Simulation summary

Crystal, Symmetry, System, Theory, Remark, Result
surface reaction Al(CH₃CH(CH₂)CH₃)(C5H5)* → Al(CH₃CH(CH₂)CH₃)* + C5H5* on NiAl(110) (Al/Ni termination), -, -, rev-vdW-DF2, this method puts whole depositions too far uphill, reaction energy (each species adsorbed separately) -0.13 eV
gaseous RuF2(NH2), -, name: amidodifluororuthenium, B2GP-PLYP-D3(BJ)//ωB97X-D3(BJ), a ground state's spin is unsure, electronic energy of the quartet relative to the doublet 0.05 eV
"Mo substitution at W paired with a neighbouring H adatom, free-standing 2D 2H-WS₂", -, -, r²SCAN+rVV10, not checked against measurements, binding energy (positive if they attract) (between neutral defects) 0.21 eV
attack of aqueous HF on SiH(GeH₃)₂–H (molecular model of SiGe) with Si–H bond rupture, -, "3 further explicit waters, etchant at 1 mol/L, associative path", LC-ωPBE-D3(BJ)/SMD//B3LYP-D4, "this method missed its lab check; in ωB97M-V/SMD it lies below a neighboring minimum, so is no barrier from that side", "Gibbs energy of the first transition state relative to the separated reactants (Si-F forms and 2 H transfers, 25 °C) 75.4 kJ/mol"
amorphous SiO₂ with 4.1 OH/nm², -, "reaction O-H* + RuO4 → O-RuO3(OH)* at a full inhibitor layer of trimethoxy(phenyl)silane (bound by SiPh(OMe)3 + H* → SiC8H11O2* + CH4O; 2.1 per nm²), 1.45 nm² cell", r²SCAN+rVV10, one patch of a glass that a learned potential made; the slab has a lower form, Bader charge of the reacting Ru atom at the transition state 2.45 e
amorphous In-Ga-Zn oxide (In:Ga:Zn = 1:1:2), -, "O atom (bonded to 1 In, 1 Ga and 1 Zn at 1.84 to 2.12 Å), defect-free, quenched sample 3", r²SCAN with semicore states, such values missed their lab check; a learned potential made the glass, quadrupole coupling C_Q of ¹⁷O 3.68 MHz
O vacancy with added N near the amorphous SiO₂/amorphous InGaZnO₄ interface (model 2), -, 0.5 Å into the amorphous SiO2 from interface 2, HISS, one site in one model; not checked against measurements, binding energy (positive if bound) relative to a free N atom (charge +1 before and after) 4.35 eV
monoclinic ZrO₂, -, manganese incorporated on the zirconium sublattice (MnZr), DD-RSH-CAM, this method missed its lab check on levels, zero phonon line (electron capture at charge -1) 3.37 eV; relaxation energy (electron capture at charge -1) 1.68 eV; mean phonon energy (electron capture at charge -1) 73 meV; lower bound on the Huang Rhys factor (electron capture at charge -1) 23.0; classical barrier to nonradiative capture (electron capture at charge -1) 0.43 eV; emission peak if radiative (electron capture at charge -1) 1.70 eV
MoOF₂ adsorbate on Mo(321), -, -, detailed balance with unit sticking on optB88-vdW//rev-vdW-DF2, "the same calculation in rev-vdW-DF2 missed its lab check on binding energies; some starts fell apart, so it may be short-lived", log10 of the desorption rate constant in s⁻¹ (200 °C) -38.3; log10 of the desorption rate constant in s⁻¹ (300 °C) -28.3; log10 of the desorption rate constant in s⁻¹ (400 °C) -21.3
gas-phase dissociative ionization e⁻ + BF3(SMe2) → BF3⁺ + Me2S + 2 e⁻, -, -, r²SCAN-D4//ωB97X-D3(BJ), not checked against measurements, thermochemical threshold energy at 0 K 15.31 eV
clean Si(100)-p(2×2) buckled-dimer surface after addition of 1.7 Cl atoms per nm², -, "recoil ejection of Cl from the surface, kick along the outward normal to the Cl atom, which has 1 Cl-Si bond to the surface and is outermost, 1.18 nm² cell at 0 K", HSE06 on r²SCAN geometries, the same calculation in r2SCAN missed its lab check on differences between elements' cohesive energies, frozen-atom removal energy (to take neutral Cl far away with every atom frozen) 4.12 eV
"Ru(0001), with a full layer of H in fcc hollows", -, "F atom (bonded to Ru of the surface) of adsorbed atomic F, coverage 0.99 per nm²", r²SCAN on r²SCAN+rVV10 geometries, "at best metastable, as a reacted form is lower", "Bader charge of F (ground state) -0.62 e; Bader charge of F (with the core hole, counting its charge) -0.02 e; adsorbate's gain of Bader electrons with the core hole (which overstates the charge transfer) 0.40"
gaseous AlF2Br⁺, -, "doublet, cation of: bromodifluoroaluminium", ωB97X-D3(BJ), -, Al-F distance (center to ligand) 1.608 Å; Al-Br distance 2.414 Å; smallest Br-Al-F angle 106 degrees; largest Br-Al-F angle 107 degrees; F-Al-F angle 147 degrees
C₂H₄ on hydroxylated hexagonal La₂O₃(0001) at 10.0 OH nm⁻², -, "coverage 0.83 per nm², intact", r²SCAN+rVV10, "one of several forms of this termination; the surface is metastable, as it has a lower form", net Bader charge on the adsorbate -0.01 e; vacuum level shift on adsorption 0.02 eV
gas-phase abstraction from ReF₆ by SiH₃ to form ReF₅ and SiH₃F, -, -, PW6B95-D3(BJ)//ωB97X-D3(BJ), the same calculation in ωB97M-V missed its lab check on transition metals' reaction enthalpies; strong spin-orbit coupling is left out, reaction enthalpy at 298 K -250.5 kJ/mol
"Ir(111), with a quarter layer of O in fcc hollows (2×2), after adsorbing 3.9 Cl per nm²", -, 1.02 nm² cell, r²SCAN+rVV10, -, number of broken back bonds in the cell 0.0
monoclinic HfO₂(1̄11) hydroxylated to 2.3 bridged and 2.3 terminal OH groups/nm², -, "surface O atom (bonded to 3 Hf, and to Hf of the adsorbate; 1.3 Å below the adsorbate-free surface's top heavy atom) beside the adsorbed product of the step O-Hf(NMe2)3* → O-Hf(NMe2)(NMeCH2)* + HNMe2 (earlier: Hf(NMe2)4 binds at O-H and loses NMe2 as HNMe2), coverage 0.76 per nm²", HSE06 ΔSCF on r²SCAN+rVV10 geometries, "its lab check passed, but had no case like this; the product may have lower forms", "core-level O 1s binding energy (from the vacuum level of the adsorbate-free surface, calibrated to one measured line) 535.53 eV; core-level O 1s binding-energy shift (relative to the substrate's own line) 0.34 eV"
monoclinic InGaZnO₄, P2/m, "nitrogen incorporated on the oxygen sublattice neighboring a vacant oxygen site (NO–VO), with its cations ordered, on the O site with 2 Ga + 2 Zn neighbours at a mean 1.99 Å and the O site with 2 Ga + 2 Zn neighbours at a mean 1.99 Å, net spin 1 μB at charge +2 and 0 μB at charge +1, in a metastable form at charge +2", HISS + one-dimensional multiphonon theory with HSE06 coupling, "the pair isn't bound at some charges; such values missed their lab check badly, and real capture can be far faster", direct multiphonon capture cross-section at 300 K (hole capture at charge +1) 5.4e-18 cm²
oxygen vacancy near the a-HfO₂/a-InGaZn₄O₇ interface, -, "0.6 Å into the amorphous InGaZn4O7 from interface 1, total charge +2, reaction: H in the O vacancy + H on a nearby anion → the vacancy + H2", r²SCAN + harmonic transition-state theory, "one path at one site in one model; may include a change elsewhere in the stack; only H's modes are counted, with one too many at the saddle; no tunnelling; not checked against measurements", "kinetic isotope effect on the forward rate, hydrogen over deuterium (at 125 °C) 1.8; kinetic isotope effect on the forward rate, hydrogen over deuterium (at 400 °C) 1.3"
Si–N bond scission by aqueous HF/CH3COOH in the SiN_x model cluster Si(NHSiH₃)₂(OH)-NHSiH₃, -, "3 further explicit waters, etchant at 1 mol/L, its parts already together, associative path", B3LYP-D4/C-PCM, this method missed its lab check; ωB97M-V's Si-N barriers are far below those from measured etch rates, Gibbs energy rise at 25 °C (between the two points that set ωB97M-V's barrier) 41.1 kJ/mol
"anatase TiO₂:Nd (2 Nd replacing Ti, 1 O vacancy, 8-formula-unit cell)", -, "lowest arrangement found, stress-free, space group P1", HSE06 on r²SCAN+rVV10 geometries, not checked against measurements; the anatase cell is probably only metastable; the anatase cell is partly reconstructed; 4f levels left out, calculated band gap 4.12 eV
orthorhombic NiSi, Pnma, "freestanding (100) thin film (t = 1.79 nm), 28 atomic layers, both faces Si-terminated and cut 0.87 Å above the next Ni layer, 300 K, current along [010]", DFT (r2SCAN), not checked against measurements, ballistic conductance per width (Fermi level shifted by -0.2 eV) 12.7 G₀/nm; ballistic conductance per width (Fermi level shifted by -0.1 eV) 12.9 G₀/nm; ballistic conductance per width (Fermi level shifted by +0.1 eV) 11.7 G₀/nm; ballistic conductance per width (Fermi level shifted by +0.2 eV) 10.6 G₀/nm
gaseous GaFI2, -, name: fluorodiiodogallium, ωB97M-V//ωB97X-D3(BJ), -, I 5p share of the orbital emptied by vertical ionization 98 %; root-mean-square radius of the orbital emptied by vertical ionization 2.2 Å
F on O's site in amorphous In-Ga-Zn oxide (In:Ga:Zn = 2:1:3), -, "at an O site originally bonded to Ga at 1.89 Å, In at 2.09 Å, In at 2.19 Å, Fermi level at the conduction band minimum, against ½F2 and ½O2", HSE06 (relaxed in HSE06), a learned potential made the glass; not checked against measurements; one site in one model; may include the glass's own relaxation; includes a lasting rearrangement of the glass, formation energy (charge +1) -1.85 eV
Hf single atom + V_Se(top) in free-standing 1T-PtSe₂ monolayer, -, -, r²SCAN+rVV10, this method missed its lab check; may not be converged, energy relative to the free atom (at the transition state for passing through) -4.26 eV; energy relative to bulk Hf (at the transition state for passing through) 2.42 eV
"indium zinc oxide (amorphous, 1 In per 1 Zn)", -, "In atom (neighbours O at 2.06, 2.08, 2.15, 2.31 and 2.35 Å; nearest metal Zn at 2.94 Å; 5.23 Å from the defect) at an O vacancy (charge +1; the missing O was bonded to 2 In and 3 Zn; nearest metals Zn at 1.9 Å, In at 2.2 Å, Zn at 2.4 Å, Zn at 2.6 Å and In at 2.6 Å)", LAK on r²SCAN geometries, not checked against measurements; a learned potential made the glass; it may ionize in a larger cell; the isotropic part lacks core polarization; this form is never the stable one in HSE06, isotropic ¹¹⁵In hyperfine coupling 57.7 MHz; principal ¹¹⁵In hyperfine value (smallest in size) 56.7 MHz; principal ¹¹⁵In hyperfine value (middle in size) 57.1 MHz; principal ¹¹⁵In hyperfine value (largest in size) 59.3 MHz
the aqueous cleavage of the Si-N bond of Si(OH)3-N(SiH3)2 (a cluster model of silicon nitride) by H3PO4 with H3O⁺, -, "3 further explicit waters, etchant at 1 mol/L, its parts already together, associative path", ωB97M-V/SMD//B3LYP-D4, this method missed its lab check, electronic energy of the reactant complex relative to the separated reactants -49.4 kJ/mol; electronic energy of the first transition state relative to the separated reactants (Si-O forms) -18.6 kJ/mol; electronic energy of the intermediate relative to the separated reactants (adduct) -45.7 kJ/mol; electronic energy of the second transition state relative to the separated reactants (Si-N breaks) -43.3 kJ/mol; electronic energy of the product complex relative to the separated reactants -85.1 kJ/mol
the aqueous cleavage of the Ti-O bond of TiF3-OTi(OH)3 (a cluster model of TiO2) by acid hydrolysis with H3O⁺, -, "3 further explicit waters, etchant at 1 mol/L, hydrolysis", B3LYP-D4/C-PCM, "this method missed its lab check; probably too high, as the hydronium must stay beside the bond; the metal has fewer neighbors than in many solids, so may react far more easily than its film; the metal may hold too few waters; ωB97M-V's barriers on metals are below measured ones; forms with a further bridge, which can be much lower, were left out", Gibbs energy rise at 25 °C (between the two points that set ωB97M-V's barrier) 51.7 kJ/mol
"wz-CoO(0001) with 5.7 bridging OH nm⁻², as a model of the native oxide on cobalt", -, "reaction Ru(EtCp)2 → C14H17Ru* + H* (by C-H scission, and then H2O leaves to the gas; Ru(EtCp)2 = bis(ethylcyclopentadienyl)ruthenium) at a full inhibitor layer of acetylacetone (enol) (bound by Hacac + OH* → C5H7O2* + H2O; 2.8 per nm²), 1.40 nm² cell", HSE06-D3(BJ)//r²SCAN+rVV10, "not checked against measurements; from a constrained structure, not a true saddle; other bonds change too; the highest top is that of the by-product's leaving; the true top may be higher", "transition-state energy (relative to the separated reactants) 2.80 eV; activation barrier (from the adsorbed state) 3.55 eV; energy of an earlier top, at which the bonds change (relative to the separated reactants) 1.89 eV"
cubic AlP, F4̄3m, slip by 1/2[11̄0] on the (110) plane, DFT (r2SCAN), not checked against measurements, unstable stacking fault energy (also relaxed sideways) 1734 mJ/m²; fraction of the slip at the energy's maximum (also relaxed sideways) 0.5
SiH₃Cl on Si-terminated tetragonal WSi₂(112), -, -, rev-vdW-DF2, -, Si-H bond length within the adsorbate 1.49 Å; Si-Cl bond length within the adsorbate 2.09 Å
"(Mg, Ta) co-doped layered hexagonal GaN with 33.3% Mg and 16.7% Ta on the cation sites, layers held flat", -, "stress-free, one quasi-random Ga24Mg16Ta8N48 cell", DFT (r2SCAN), not checked against measurements, lattice constant a 3.477 Å; lattice constant c 4.437 Å